Calculated properties

Crystal & Space group & Case & Functional & Remark & Result \\
\hline
a-InGaZnO$_4$ (cooling rate 3 K/ps) & - & In atom (bonded to 5 O; 3.70 Å from the defect) at interstitial H (charge -1; as a hydroxyl; nearest metals Ga at 2.4 Å, In at 2.5 Å, Zn at 2.6 Å, In at 2.6 Å and Ga at 3.5 Å) & r2SCAN & not checked against measurements; a learned potential made the glass; metals trap two of the electrons, and in HSE06 such forms are almost never as stable as charge +1; includes a lasting rearrangement of the glass; without the cell's charged background, about 0.2 eV higher per unit of positive charge; with the core hole its sign may differ & initial-state In 1s core-level binding energy shift relative to the In average in the defect-free film 0.52 eV; initial-state In 1s core-level binding energy shift relative to the same atom in the defect-free structure 0.59 eV \\
clean Mo(110) surface & - & reaction MoOF4 → MoF4* + O* at a full inhibitor layer of acetylacetone (enol) (bound by Hacac → C5H7O2* + ½ H2; 3.3 per nm²), supercell area 1.54 nm², p$_{gas}$ = 10 Pa & transition-state theory on r²SCAN+rVV10 & not checked against measurements; each molecule is taken to wait as the bound ion; from a constrained structure, not a true saddle; the adsorbed precursor is ionized, so this holds only at about one per cell; the product can fall back, so it assumes a further step that takes 1 s; with estimated vibrations & log10(r$_{net}$ / s⁻¹) per site at 250 °C, competing reactions neglected -10.2; log10(r$_{net}$ / s⁻¹) per site at 400 °C, competing reactions neglected -10.7; log10(r$_{net}$ / s⁻¹) per site at 550 °C, competing reactions neglected -11.1 \\
nitrogen substituting for oxygen in amorphous indium gallium zinc oxide (In:Ga:Zn = 3:1:1) & - & at an O site with original In–O bond lengths of 2.12, 2.24, 2.34 and 2.37 Å & HSE06 & a learned potential made the glass; not checked against measurements, and a related check on crystals missed; one site in one model; includes a lasting rearrangement of the glass & charge-state transition level (−/+) referenced to the VBM 1.84 eV \\
La$_2$Zn$_5$Sn & Cmcm, no. 63 & geometry optimized at the r²SCAN level, axis convention a < c < b & r2SCAN & - & ballistic conductance per unit area across the (001) plane 0.258 ×10¹⁵ S/m²; ballistic conductance per unit area across the (100) plane 0.355 ×10¹⁵ S/m²; ballistic conductance per unit area across the (010) plane 0.200 ×10¹⁵ S/m²; ballistic conductance per unit area across the (110) plane 0.348 ×10¹⁵ S/m²; ballistic conductance per unit area across the (101) plane 0.340 ×10¹⁵ S/m²; ballistic conductance per unit area across the (011) plane 0.249 ×10¹⁵ S/m² \\
a-InGaZnO (In:Ga:Zn = 4:1:1) & - & In atom (bonded to 6 O at 2.10 to 2.40 Å), melt-quench model no. 3, without defects & HSE06 on r²SCAN geometries & such values missed their lab check, which had only other elements; a learned potential made the glass & ¹¹⁵In quadrupolar coupling constant C_Q 164 MHz \\
B2 LaTl & - & r2SCAN-optimized geometry & r²SCAN + Boltzmann transport with a constant mean free path & this method missed its lab check; the mean Hall coefficient's sign depends on the scattering that is assumed; the bands' parts of the mean Hall coefficient nearly cancel, so unequal scattering could change even its sign & low-field ordinary Hall constant at 295 K (positive if hole-like) 0.501 ×10⁻¹⁰ m³/C \\
SiHMe3 adsorbed on amorphous Si3N4 with 4.3 NH2 and 4.3 NH per nm² & - & molecular adsorption, coverage 0.86 nm⁻² & HSE06-D3//r²SCAN+rVV10 & not checked against measurements; one small patch, and a learned potential made the glass; the surface is metastable, as it has a lower form; at best metastable, as a reacted form is lower in r2SCAN+rVV10 & electronic adsorption energy ΔE$_{ads}$, exothermic negative -0.56 eV \\
N_i at the Σ9(221)[1-10] STGB in NiAl (CsCl type) & - & 4.06 solute atoms/nm² & LAK + Landauer transport & the same calculation in r2SCAN missed its lab check on pure metals' clean boundaries; a lower structure may exist; may not be converged & ΔRA relative to the clean boundary 0.62 fΩ m²; areal resistance 1.80 fΩ m²; average reflection probability R 65.5 %; specific Landauer conductance (per unit area) 0.3645 ×10¹⁵ S/m² \\
bixbyite In$_2$O$_3$ & Ia-3, no. 206 & Li$_{In}$, defect charge -1, S = 1/2, In position (6 × O, d$_{avg}$ = 2.19 Å), ~C1 point symmetry & r²SCAN on HSE06 geometries & this charge is never the stable one & N↑ − N↓ summed over all In atoms -0.03 electrons; N↑ − N↓ summed over all Li atoms 0.00 electrons; N↑ − N↓ summed over all O atoms 1.03 electrons \\
reaction Al(iPr-amd)Cl* → AlCl* + iPr-amd* on Al/Co-terminated CoAl(110) & - & iPr-amd: N,N'-diisopropylacetamidinate & harmonic transition-state theory on optB88-vdW//rev-vdW-DF2 & the same calculation in rev-vdW-DF2 missed its lab check on barriers; the program warned about an electronic state & log10(k$_f$/s⁻¹) at 200 °C 2.9; log10(k$_f$/s⁻¹) at 300 °C 4.3; log10(k$_f$/s⁻¹) at 400 °C 5.3 \\
N (interstitial) at the C54-TiSi$_2$ (011) twin GB & - & 0.88 solute atoms per square nanometre, a-axis shortest, c-axis longest & RPBE & not checked against measurements & most-stable-site segregation energy, bulk TiSi$_2$ same-site reference, negative when bound -0.27 eV \\
fluorinated alpha-Al$_2$O$_3$(0001), 15.3 F/nm² & - & reaction Al* + F* + Hhfac(g) → Al(hfac)* + HF(g) at a top Al atom (originally bonded to 3 O and 3 F), 1.37 nm² supercell & RPBE//r²SCAN+rVV10 & not checked against measurements; a state may be metastable & reaction energy of ligand uptake 2.75 eV \\
clean NiSi(010) surface (indexed in Pnma with b as the shortest axis) & - & Cl atom (bonded to Ta, and to Ni of the surface; Cl-Ta 2.39 Å, Cl-surface Ni 2.26 Å) of intact adsorbed TaCl5, θ = 0.89 nm⁻² & PBEsol ΔSCF on r²SCAN+rVV10 geometries & not checked against measurements; the thin slab distorts; the surface is metastable, as it has a lower form; at best metastable, as a reacted form is lower & Cl 2p3/2 binding energy plus the adsorbate-free surface's work function, minus the 2p3/2 binding energy of Cl bonded to Ta in gaseous TaCl$_5$ at 2.27 Å from its heavy neighbor -2.34 eV \\
beryllium-doped ZrO$_2$ in the polar Pca2_1 phase, Be on 3.12% of cation sites with compensating V_O on 1.56% of O sites & - & (111)-oriented film, ε = 0% (biaxial), one Zr$_{31}$BeO$_{63}$ special quasirandom structure, monodomain, x1 along the long cell axis, x3 along P referenced to fluorite & r2SCAN & not checked against measurements & second-order elastic constant C11 324 GPa; second-order elastic constant C22 358 GPa; second-order elastic constant C33 347 GPa; second-order elastic constant C23 111 GPa; second-order elastic constant C13 100 GPa; second-order elastic constant C12 129 GPa \\
neutral O atom interacting with a neutral W atom in vacuum & - & lowest unrestricted SCF solution located & scalar-relativistic PBE0 & unlike r2SCAN's & number of spin-up minus spin-down electrons with the atoms 1 Å apart 2; number of spin-up minus spin-down electrons with the atoms 1.1 Å apart 2; number of spin-up minus spin-down electrons with the atoms 1.2 Å apart 2; number of spin-up minus spin-down electrons with the atoms 1.3 Å apart 2; number of spin-up minus spin-down electrons with the atoms 1.4 Å apart 2; number of spin-up minus spin-down electrons with the atoms 1.5 Å apart 2 \\
Ni(CH$_2$CHCH$_2$)$_2$ + CH$_3$OH → Ni(CH$_2$CHCH$_2$)(CH$_3$O) + CH$_3$CHCH$_2$ (gas-phase protonolysis) & - & - & transition-state theory with Eckart tunneling on r²SCAN-D4//ωB97X-D3(BJ) & the same calculation in ωB97M-V missed its lab check on rates; part of the path wasn't followed, so the barrier may be higher & common logarithm of the high-pressure limiting rate coefficient in cm³ molecule⁻¹ s⁻¹ at 100 °C -18.9; common logarithm of the high-pressure limiting rate coefficient in cm³ molecule⁻¹ s⁻¹ at 200 °C -17.8; common logarithm of the high-pressure limiting rate coefficient in cm³ molecule⁻¹ s⁻¹ at 300 °C -17.1; common logarithm of the high-pressure limiting rate coefficient in cm³ molecule⁻¹ s⁻¹ at 400 °C -16.6 \\
wurtzite AlN with La on 33.3% of the cation sites & - & (0001) film at +3% biaxial strain, one quasi-random Al32La16N48 cell & r²SCAN+rVV10 & not checked against measurements & static dielectric constant in the c-plane, strain-clamped 17.82; static k value along c at fixed strain 18.95 \\
neutral Li atom interacting with a neutral N atom in vacuum & - & state: lowest found, energy reference: free atoms & scalar-relativistic PBE0 & not checked against measurements & pair potential V(r) at r = 0.05 Å 4502.9 eV; pair potential V(r) at r = 0.07 Å 2905.4 eV; pair potential V(r) at r = 0.1 Å 1772.5 eV; pair potential V(r) at r = 0.125 Å 1274.1 eV; pair potential V(r) at r = 0.15 Å 955.5 eV; pair potential V(r) at r = 0.2 Å 577.0 eV \\
amorphous HfO$_2$ on single-layer WSe$_2$ & - & O atom (bonded to 4 Hf at 2.05 to 2.82 Å; 6.6 Å into the amorphous HfO2 from the interface) in a stack & PBEsol ΔSCF on HSE06+D3(BJ) geometries & atoms' shifts narrowly missed their lab check; one small model of the interface & O 1s binding energy shift relative to the average inside the amorphous HfO$_2$ 0.05 eV; initial-state ΔBE(O 1s) vs. mean line in the a-HfO$_2$ interior 0.09 eV; electronic relaxation contribution to the O 1s BE shift from the average over interior oxygen atoms of the amorphous HfO$_2$ -0.04 eV \\
the transition state of the gas-phase reaction HCl + cyclo[OSiH2OSiH2OSiH2OSiH2] → HOSiH2OSiH2OSiH2OSiH2Cl & - & singlet path; second reactant: a molecular model of a siloxane ring of four Si; surface modeled: silica & ωB97X-D3(BJ) & - & imaginary frequency magnitude 174 cm^-1; sum of Hirshfeld atomic charges Σq over the fragment from reactant 1 -0.17 e \\
diamond cubic Si & Fd-3m, no. 227 & Cr$_{Si}$, ground-state configuration in each charge state & HSE06 & - & one third of the trace of the isotropic elastic dipole tensor, Tr(P)/3, in the 0 charge state (positive if the defect expands the lattice) 3.1 eV \\
gaseous SiH3(NsBu2) & - & name: (di-sec-butylamino)silane (DSBAS) & PBE0-D3(BJ)//ωB97X-D3(BJ) & not checked against measurements & vertical ionization energy 7.76 eV; IP_ad 7.40 eV \\
a-InGaZnO (In:Ga:Zn = 3:2:1) & - & Ga atom (neighbours O at 1.77, 1.85, 1.87 and 1.89 Å; nearest metal Zn at 2.78 Å; 3.78 Å from the defect) at interstitial H (charge +1; as a hydroxyl; nearest metals In at 2.4 Å, In at 2.6 Å, Ga at 2.6 Å, Ga at 2.6 Å and Zn at 2.7 Å) & LAK ΔSCF on r²SCAN geometries & not checked against measurements; a learned potential made the glass; without the cell's charged background, about 0.2 eV higher per unit of positive charge & core-electron binding energy shift ΔCEBE of Ga 2p from the Ga mean in the defect-free film 0.32 eV \\
gaseous BCl(OH2) & - & name: aquachloroboron & ωB97M-V//ωB97X-D3(BJ) & not checked against measurements; the ion is at best metastable & EA_ad 0.30 eV; anion vertical electron detachment energy (VEDE) 0.61 eV \\